DFT results

Crystal	Space group	Functional	Remark	Result
W2MoTe4Se2	P3m1	HSE06+SOC	-	intrinsic charge-carrier density (n_i, 300 K) 8.9e+15 cm⁻³; intrinsic charge-carrier density (n_i, 600 K) 9.1e+17 cm⁻³; intrinsic charge-carrier density (n_i, 900 K) 5.4e+18 cm⁻³
BIT	Cc	r2SCAN meta-GGA	-	O rms displacement from equilibrium along a, ⟨u_a²⟩^(1/2), at 298 K 0.103 angstrom; O rms displacement from equilibrium along b, ⟨u_b²⟩^(1/2), at 298 K 0.098 angstrom; rms thermal displacement of O atoms parallel to c at 298 K 0.094 angstrom
Ca2SnGeN4	Pmn21	r2SCAN meta-GGA	signs depend on the cell's orientation	NLO coefficient d32 2.24 pm/V; NLO coefficient d31 -0.81 pm/V; NLO coefficient d33 -0.70 pm/V
ErAuPb	F-43m	r2SCAN meta-GGA	-	1D u_rms(Er) at 298 K 0.084 angstrom; 1D u_rms(Au) at 298 K 0.089 angstrom; 1D u_rms(Pb) at 298 K 0.084 angstrom